First-principles data

crystal, symmetry, theory, remark, highest zone-center phonon frequency [cm-1]
Ca2HfSnO6, Amm2, MACE-MPA-0 (machine-learned potential), without LO-TO splitting, 771